{"formula": "single Fe adatom on the Ru(0001) surface", "xc": "PBEsol", "remark": "the same calculation in r2SCAN+rVV10 missed its lab check on metal adatoms", "adsorption energy from the free atom (negative if bound) [eV]": -4.885}
{"formula": "aqueous cleavage of the Si-O bond of Si(OSi(OH)3)F2-OSi(OH)3 (a cluster model of SiO2) by acid hydrolysis with H3O⁺", "case": "plus 3 explicit H2O, etchant conc. 1 M, proceeding associatively", "xc": "PBE0-D3(BJ)/SMD//B3LYP-D4", "remark": "this method missed its lab check; probably too high, as the hydronium must stay beside the bond", "Gibbs energy of the reactant complex relative to the separated reactants (25 °C) [kJ/mol]": 16.7, "Gibbs energy of the first transition state relative to the separated reactants (Si-O forms, 25 °C) [kJ/mol]": 55.0, "Gibbs energy of the first intermediate relative to the separated reactants (adduct, 25 °C) [kJ/mol]": 52.6, "Gibbs energy of the second transition state relative to the separated reactants (H transfer, 25 °C) [kJ/mol]": 78.1, "Gibbs energy of the second intermediate relative to the separated reactants (adduct, 25 °C) [kJ/mol]": 75.4, "Gibbs energy of the third transition state relative to the separated reactants (H transfer, 25 °C) [kJ/mol]": 78.7}
{"formula": "a-InGaZnO (In:Ga:Zn = 1:3:2)", "case": "O atom (bonded to 3 Ga; 2.74 Å from the defect) at interstitial H (charge -1; as a hydroxyl; nearest metals Ga at 2.4 Å, Ga at 2.7 Å, Ga at 2.7 Å, Zn at 2.7 Å and Zn at 2.7 Å)", "xc": "r2SCAN", "remark": "not checked against measurements; a learned potential made the glass; metals trap two of the electrons, and in HSE06 such forms are almost never as stable as charge +1; includes a lasting rearrangement of the glass; without the cell's charged background, about 0.2 eV higher per unit of positive charge; with the core hole its sign may differ", "initial-state O 1s binding-energy shift (relative to its element's mean in the defect-free film) [eV]": 0.12, "initial-state O 1s binding-energy shift (relative to the same atom without the defect) [eV]": -0.45}
{"formula": "Mo2C", "sg": "Pbcn", "case": "iron atom occupying a carbon lattice site, rich limits from the elemental reference phases or the onset of spontaneous vacancy formation, neglecting secondary compound phases", "xc": "optB86b-vdW on r2SCAN geometries", "remark": "not checked against measurements", "solution energy (Mo-rich, Fe from bulk Fe) [eV]": 3.30, "solution energy (C-rich, Fe from bulk Fe) [eV]": 3.86}
{"formula": "4H-SiC", "sg": "P63mc", "case": "F on C's site next to Ga on Si's site, in its lowest form at each charge", "xc": "DD-r2SCAN", "remark": "not checked against measurements", "lowest principal value of the elastic dipole (positive if it expands the crystal) (charge +2, Fermi level at the valence band top) [eV]": 6.3, "middle principal value of the elastic dipole (positive if it expands the crystal) (charge +2, Fermi level at the valence band top) [eV]": 11.7, "highest principal value of the elastic dipole (positive if it expands the crystal) (charge +2, Fermi level at the valence band top) [eV]": 12.6}
{"formula": "h-BN", "case": "beryllium atom occupying a boron lattice site adjacent to a nitrogen-on-boron antisite, at the measured lattice, charge 0, spin 1/2, about Cs symmetry, nucleus: N with 1 N at 1.34 Å, 1 B at 1.45 Å and 1 Be at 1.59 Å, 1.34 Å from the atom with the most spin", "xc": "PBEsol on HSE06 geometries", "isotropic ¹⁴N hyperfine coupling a [MHz]": -0.28, "axial ¹⁴N hyperfine coupling b (A∥ = a + 2b) [MHz]": 8.77, "quadrupole coupling eQVzz/h of ¹⁴N [MHz]": 5.04, "net spin on the atom (in its Voronoi cell) [electrons]": 0.165}
{"formula": "hydroxylated monoclinic HfO2(001), with 7.6 bridging OH per nm², after adding 7.6 HF per nm²", "case": "one impact of a neutral 50 eV Ar atom, incident along the normal, aimed at a point 0.1 Å from the highest Hf atom, on a line that passes 0.70 Å from F at the top and 1.99 Å from H at the top, slab at 0 K, at the moment of the greatest force on the projectile", "xc": "r2SCAN", "remark": "not checked against measurements; one trajectory, not a mean", "potential energy (relative to the slab at rest and the projectile far away) [eV]": 13.93}
{"formula": "bare (0001) surface of α-Al2O3", "case": "band of the Si-O stretch of O bonded to three Al and Si (mixed with the symmetric Al-O stretch of O bonded to three Al and Si; one mode per cell) at the reacting site after the step SiMe3Cl → SiMe3* + Cl*, 1.4 nm² supercell", "xc": "r2SCAN+rVV10", "remark": "other bonds also changed, which the equation doesn't show; the product may have lower forms", "mean length of the stretching bonds [Å]": 1.726, "Cartesian force constant between the bond's two atoms (along the bond) [eV/Å²]": 13.1, "share of the named motion in the band [%]": 58}
{"formula": "beta-Ga2O3", "case": "iron atom occupying a gallium lattice site adjacent to a hydrogen interstitial, most stable configuration of each charge state", "xc": "HSE06", "remark": "the supercell may bias an open shell's anisotropy; not checked against measurements", "lowest principal value of the elastic dipole (positive if it expands the crystal) (charge +1, Fermi level at the valence band top) [eV]": 4.5, "middle principal value of the elastic dipole (positive if it expands the crystal) (charge +1, Fermi level at the valence band top) [eV]": 4.9, "highest principal value of the elastic dipole (positive if it expands the crystal) (charge +1, Fermi level at the valence band top) [eV]": 6.1}
{"formula": "an O vacancy in amorphous InGaZnO4 of low density (5.24 g/cm³)", "case": "Fermi level at the conduction band minimum, against ½O2", "xc": "DD-PBE0", "remark": "a learned potential made the glass; not checked against measurements", "standard deviation over samples of the formation energy at the most stable site (charge +2) [eV]": 0.29}
{"formula": "interstitial Rh in amorphous TeO2", "case": "charge state +2, EF at midgap, averaged over the lowest-energy site of each cell", "xc": "r2SCAN+rVV10 on r2SCAN geometries", "remark": "not checked against measurements; a learned potential made the glass", "solution energy (against bulk Rh) [eV]": 1.40, "solution energy (against a free Rh atom) [eV]": -4.38}
{"formula": "amorphous In-Zn oxide (In:Zn = 1:1)", "case": "In atom (bonded to 6 O; 2.90 Å from the defect) at interstitial H (charge -1; as a hydroxyl; nearest metals In at 2.5 Å, In at 2.5 Å, In at 2.7 Å, Zn at 2.8 Å and In at 2.9 Å)", "xc": "r2SCAN", "remark": "not checked against measurements; a learned potential made the glass; it may ionize in a larger cell; metals trap two of the electrons, and in HSE06 such forms are almost never as stable as charge +1; without the cell's charged background, about 0.2 eV higher per unit of positive charge; with the core hole its sign may differ", "initial-state In 1s binding-energy shift (relative to its element's mean in the defect-free film) [eV]": -0.19, "initial-state In 1s binding-energy shift (relative to the same atom without the defect) [eV]": 0.10}
{"formula": "a-InGaZnO (In:Ga:Zn = 5:1:6)", "case": "Zn atom (bonded to 5 O; 3.57 Å from the defect) at interstitial H (charge -1; as H on metal; nearest metals Zn at 1.6 Å, Zn at 1.7 Å, In at 3.1 Å, In at 3.4 Å and Zn at 3.4 Å)", "xc": "LAK on r2SCAN geometries", "remark": "such values missed their lab check; a learned potential made the glass; usually not the lowest form at this charge; includes a lasting rearrangement of the glass", "quadrupole coupling C_Q of ⁶⁷Zn [MHz]": -24.3}
{"formula": "luzonite Ga3AlAs4", "sg": "P-43m", "case": "Zn on Ga's site, an ordered alloy", "xc": "r2SCAN", "Bader charge of the Zn atom (defect charge -1) [e]": 0.58}
{"formula": "reaction MoH2Cp2(g) + 9 O2(g) → Mo(s) + 8 CO2(g) + 2 CO(g) + 6 H2(g)", "xc": "optB88-vdW//rev-vdW-DF2", "remark": "this method missed its lab check, putting depositions too far uphill", "electronic reaction energy [eV]": -34.47, "reaction free energy with each gas at 1 bar (200 °C) [eV]": -38.75, "reaction free energy with each gas at 1 bar (300 °C) [eV]": -39.48, "reaction free energy with each gas at 1 bar (400 °C) [eV]": -40.23}
{"formula": "GaAs", "case": "gold atom occupying a gallium lattice site, charge +1, spin 3/2, about C3v symmetry, nucleus: Ga with 4 As at 2.45 to 2.46 Å, 4.03 Å from the atom with the most spin, mean of 6 alike", "xc": "PBEsol on HSE06 geometries", "remark": "the ground state is unsure; not a gapped ground state in this method", "net spin on the atom (in its Voronoi cell) [electrons]": 0.018}
{"formula": "fcc Al symmetric tilt Σ5 (210)/[001] GB with O solute", "case": "0.89 nm² per solute atom", "xc": "r2SCAN", "remark": "not checked against measurements", "free-surface segregation energy from an interstitial site in bulk Al (negative if bound) (solute left where the cleavage finds it) [eV]": -0.51}
{"formula": "diffusion of the pair of substitutional Cl and a vacancy on Si sites along the (011) twin boundary in C54 TiSi2", "case": "axes ordered a < b < c", "xc": "RPBE", "remark": "not checked against measurements", "segregation energy from the same defect in bulk TiSi2 (negative if bound) [eV]": -1.07}
{"formula": "NH2/H-terminated AlN(10-10) (one NH2 on each surface Al, one H on each surface N)", "case": "band of the symmetric N-H stretch of hydrogen-bonded NH2 bonded to Al (2 modes per cell) at the reacting site after the step N-H* + N-Hf(NH2)3* → (N)2Hf(NH2)2* + NH3 (earlier: HfCl4 binds at N-H and loses Cl as HCl, then NH3 replaces the grafted group's Cl with NH2, releasing HCl (three times)), 0.9 nm² supercell", "xc": "PBEsol", "remark": "the product may have lower forms", "mean length of the stretching bonds [Å]": 1.027}
{"formula": "solid Cr(C9H12O3)(CO)3 (C9H12O3 has SMILES COc1cc(OC)cc(OC)c1)", "case": "crystalline molecular solid, R3c symmetry, primitive-cell Z = 2", "xc": "rev-vdW-DF2", "remark": "this method missed its lab check on differences between like compounds", "change in zero-point energy on sublimation [kJ/mol]": -6.3}
{"formula": "zincblende Ge0.5Si0.5", "case": "cadmium atom occupying a silicon lattice site, ordered model, q = -2, n_def = 1×10²⁰ cm⁻³, without phonon-carrier scattering", "xc": "PBEsol (partly with r2SCAN force constants) + T-matrix and Boltzmann transport", "remark": "the same calculation in r2SCAN missed its lab check on dopants that give free carriers; the real, disordered material conducts heat much less well", "mean phonon-defect scattering rate (0.5 THz) [ns⁻¹]": 0.048, "mean phonon-defect scattering rate (1 THz) [ns⁻¹]": 1.4, "mean phonon-defect scattering rate (1.5 THz) [ns⁻¹]": 210, "mean phonon-defect scattering rate (2 THz) [ns⁻¹]": 57, "mean phonon-defect scattering rate (3 THz) [ns⁻¹]": 84, "mean phonon-defect scattering rate (4 THz) [ns⁻¹]": 74}
{"formula": "a-InGaZnO (In:Ga:Zn = 5:1:3)", "case": "O atom (bonded to 4 In and 1 Zn at 2.03 to 2.49 Å), undefected host, quenched structure no. 6", "xc": "LAK on r2SCAN geometries", "remark": "such values missed their lab check; a learned potential made the glass", "quadrupole coupling C_Q of ¹⁷O [MHz]": -2.15}
{"formula": "second transition state in the aqueous oxidation of the Si-Si bond of SiF3-SiH3 (a cluster model of silicon) by HO2⁻", "case": "3 further explicit waters, etchant at 1 mol/L, multistep oxidation; at this point: Si-O forms and 3 H transfers", "xc": "B3LYP-D4/C-PCM", "Si-Si distance (bond to the leaving group) [Å]": 2.402, "magnitude of the imaginary frequency [cm-1]": 630, "Si-O distance (forming bond) [Å]": 1.884, "angle between the forming bond and the bond to the leaving group [degrees]": 86}
{"formula": "the aqueous cleavage of the Ge-Ge bond of GeH2(OH)-GeH3 (a cluster model of germanium) by water (helped by H3PO4)", "case": "3 further explicit waters, etchant at 1 mol/L, direct path with no adduct", "xc": "ωB97M-V/SMD//B3LYP-D4", "remark": "this method missed its lab check", "Gibbs energy of the reactant complex relative to the separated reactants (25 °C) [kJ/mol]": 15.0, "Gibbs energy of the first transition state relative to the separated reactants (Ge-O forms, Ge-Ge breaks and H transfer, 25 °C) [kJ/mol]": 154.5, "Gibbs energy of the intermediate relative to the separated reactants (with the bond broken and a new group on the center, 25 °C) [kJ/mol]": 137.3, "Gibbs energy of the second transition state relative to the separated reactants (H transfer, 25 °C) [kJ/mol]": 139.2, "Gibbs energy of the product complex relative to the separated reactants (25 °C) [kJ/mol]": 13.4}
{"formula": "Si(111), with one OH on each top Si atom", "case": "ordered monolayer of the silanetriol C12H28O3Si (O-H* + R-Si(OH)3 → O-Si(OH)2R* + H2O, R = dodecyl), 2-molecule cell, 3.13 molecules/nm²", "xc": "rev-vdW-DF2", "remark": "not checked against measurements; the silanes aren't cross-linked", "reaction energy per molecule (from the uncoated surface and the gas, negative if favourable) [eV]": -1.88, "reaction energy per area (from the uncoated surface and the gas, negative if favourable) [eV/nm²]": -5.9}
{"formula": "gaseous GeH(OH)3", "case": "name: trihydroxygermane", "xc": "binary-encounter-Bethe (BEB) theory on G0W0 levels//ωB97X-D3(BJ)", "remark": "not checked against measurements", "total electron-impact ionization cross section at 100 eV [Å²]": 9.19, "total electron-impact ionization cross section at 200 eV [Å²]": 7.71, "total electron-impact ionization cross section at 500 eV [Å²]": 4.73, "total electron-impact ionization cross section at 1000 eV [Å²]": 2.91}
{"formula": "Zn2SnO4 (P4122), with 25% of Sn replaced by Zr (3.1 × 10^21 cm^-3)", "case": "periodic dopants in the neutral charge state, lattice vectors of the r2SCAN-relaxed undoped host, spin-orbit effects omitted", "xc": "r2SCAN", "remark": "not checked against measurements", "number of free carriers per dopant in the host's bands": 0.00}
{"formula": "SiF4(ads) → SiF3(ads) + F(ads) on Si-terminated IrSi(011), axes b < a < c, at an Cl precoverage of 5.1 nm⁻²", "case": "1.57 nm² surface supercell", "xc": "RPBE//rev-vdW-DF2", "remark": "the layer rearranges into a higher form than its reference, and a lower one may exist; the reactant is unbound in this method, so this means little", "activation barrier from the adsorbed reactant [eV]": 2.20}
{"formula": "WSe2", "case": "knocked-on tungsten atom, 2H polytype, bonded to 6 Se, 150-atom cell at 0 K, r2SCAN+rVV10 lattice, recoil about 3° off [10-10] and 65° from a bonded neighbour, impact parameter 1.5 Å to the W atom 2.9 Å ahead, single trajectory at 29.7 eV recoil energy", "xc": "r2SCAN molecular dynamics", "kinetic energy of the struck atom (at 9.12 fs) [eV]": 27.42, "kinetic energy of the struck atom (at 13.35 fs) [eV]": 25.41, "kinetic energy of the struck atom (at 20.03 fs) [eV]": 22.44, "kinetic energy of the struck atom (at 29.56 fs) [eV]": 18.55, "kinetic energy of the struck atom (at 44.22 fs) [eV]": 7.72, "kinetic energy of the struck atom (at 65.75 fs) [eV]": 0.92}
{"formula": "clean (111)B surface of InAs with 2×2 reconstruction", "case": "reaction Zn(C2H5)2(g) → ZnC2H5* + C2H5* (dissociative adsorption) at two atoms of one trimer (bare As and bare As), surface cell area 1.92 nm²", "xc": "rev-vdW-DF2//r2SCAN+rVV10", "remark": "r2SCAN+rVV10 missed its lab check on barriers", "activation barrier (from the adsorbed state) [eV]": 0.79, "transition-state energy (relative to the separated reactants) [eV]": 0.29, "reverse barrier [eV]": 1.32, "overall barrier (largest rise from any state to a later one) [eV]": 0.79}
{"formula": "polar orthorhombic ZrO2 (space group 29) with cation-site Ho at 12.5% and compensating O vacancies on 3.12% of the O sublattice", "case": "at zero stress, single quasirandom Zr28Ho4O62 supercell without domain walls, tensor axes: 1 long axis, 3 along P (P = 0 in fluorite)", "xc": "LDA", "remark": "not checked against measurements; a more distorted form of the stress-free polar phase is lower", "piezoelectric constant d33 [pm/V]": -3.3, "piezoelectric constant d31 [pm/V]": 5.8, "piezoelectric constant d32 [pm/V]": -4.3, "piezoelectric constant d15 [pm/V]": 2.2, "piezoelectric constant d24 [pm/V]": 13.3, "piezoelectric constant d33,f of a clamped film (along c) [pm/V]": -2.88}
{"formula": "the gas-phase ligand exchange Pt(MeCp)(CH3)3 + Al(C2H5)3 → Pt(C2H5)(MeCp)(CH3)2 + Al(C2H5)2(CH3)", "xc": "ωB97X-D3(BJ)", "transition-state entropy at 298 K and 1 bar (relative to the separated reactants, singlet path, step 1 of 2) [J/(mol K)]": -230.9, "zero-point contribution to the transition-state enthalpy (relative to the separated reactants, singlet path, step 1 of 2) [kJ/mol]": 10.2}